DFT results

We ran DFT (PBEsol) on InGa$_{3}$As$_{3}$Bi (space group Cm, #8) and found that its computed band gap is 0.00 eV.
We ran HSEsol on a Sb$_{\mathrm{Si}}$ center in LaCu$_{6}$Si$_{2}$ (space group P4/mmm, #123) (25% Sb doping) and found that its electronic DOS in a window of about ±0.4 eV centered on the Fermi energy is 0.292 states/eV per atom.
We ran HISS on the (001) surface of RhPt2 (space group I41/amd) (17.4 Å film) (remark: doubtful: it includes the strain energy of another functional's geometry) and found that its specific surface energy is 2.54 J/m².
We ran DFT (PBEsol) on BaAuSbTe$_{3}$ (space group P2$_{1}$/m, #11) and found that its bulk modulus B$_{0}$ is 33 GPa.